1. epsilon-indium monoselenide: PET-OMAD-S+D3(BJ) (machine-learned potential) volume 27.3 Å³ per atom
2. Ga3AsSb2 (I-4m2), neutral Li interstitial, 30-atom cell, from the pure elements: r2SCAN (remark: doubtful) formation energy -0.32 eV
3. CoNiSi₄ (No. 166), Ru at the Co position (RuCo), on 1 of 4 sublattice sites: PBEsol density of states within about 0.4 eV of the Fermi level 0.230 states/eV per atom
4. LaNaOSe (No. 160), (112̄0) slab, 12.0 Å thick layer: PBE surface energy 0.36 J/m²
5. Li2TaSbO6 (R3), Mo substituting for Ta, 1 in 4: mBJ net spin moment of the cell 1 μB, largest spin moment on one atom 0.840 μB
6. HfTiSi4 (Amm2), neutral Ti-on-Si antisite (site 4 of 4), 30-atom cell, from the pure elements: PBEsol formation energy 1.31 eV
7. HfN₂Ti (No. 123): SevenNet-l3i5 (machine-learned potential) bulk modulus 273 GPa
8. GeO₁₆SiSn₆ (No. 71): rigid-ion Morse (force field) bulk modulus 231 GPa
9. GaInSSe (No. 160), atomically thin sheet, 1L: HSE06@PBE computed band gap 2.13 eV
10. CrSnTe₃, atomically thin sheet: revTPSS (remark: doubtful: it includes the strain energy of another functional's geometry) formation energy -0.16 eV per atom
11. STeW (No. 186), atomically thin sheet, 1L: vdW-DF-cx (remark: doubtful) ionization energy 4.52 eV
12. MgGeN2 (P3m1): SCAN (remark: doubtful: it includes the strain energy of another functional's geometry) formation energy -0.54 eV per atom
13. SnPtSe4 (C2/m), sheet, 2 layers: PBE+D3(BJ) cleavage energy 0.43 J/m²
14. HfS3 (P21/m): PET-OMAD-S (machine-learned potential) (remark: doubtful: it includes the strain energy of another functional's geometry) formation energy -1.27 eV per atom
15. NiPdSi (No. 216), (110) slab, 5.9 Å thick layer: PBE surface energy 1.22 J/m²
16. Al₂GaP₃ (No. 156), (112̄0) slab, 3.9 Å thick layer: PBE ionization energy 5.92 eV
17. CdMgTe₂ (No. 156): r2SCAN lattice constant a 4.606 Å, lattice constant c 7.523 Å, density 4.709 g/cm³, mean distance to the nearest neighbour 2.812 Å, mean distance from Cd to its 4 nearest neighbours 2.838 Å
18. AgInTe2 (R3m), (11-20) surface, 6.6 Å film: PBEsol (remark: doubtful: the gap is so narrow that the bands may be crossed or inverted) computed band gap 0.14 eV; vs observed: bulk AgInTe2 (chalcopyrite, I-42d): band gap = 0.97 eV (300 K)
19. GeSiO4 (C2221), (110) surface, 15.0 Å film: HSE06@PBE computed band gap 5.89 eV
20. Li4Ta3NbO12 (R3): optB88-vdW (remark: doubtful: it includes the strain energy of another functional's geometry) formation energy -3.08 eV per atom
21. tungsten ditelluride, Sb at the W position (SbW) in a sheet, on 1 of 12 sublattice sites: LDA lattice constant a 3.521 Å, height between the outermost atoms 3.662 Å, mean distance from the doped site to its 6 nearest neighbours 2.879 Å, change in area per atom 3.474 %
22. MoS₃Se₃W₂ (No. 8), atomically thin sheet, 1L: r2SCAN+rVV10 (remark: doubtful: it includes the strain energy of another functional's geometry) formation energy -0.76 eV per atom
23. Cu3Sn (Pmmn), (100) surface, 6.5 Å film: r2SCAN (remark: doubtful: it includes the strain energy of another functional's geometry) surface energy 1.08 J/m²
24. rocksalt gallium nitride, (001) slab, 8.5 Å thick layer: r2SCAN+D3(BJ) (remark: doubtful: it includes the strain energy of another functional's geometry) surface energy 1.54 J/m²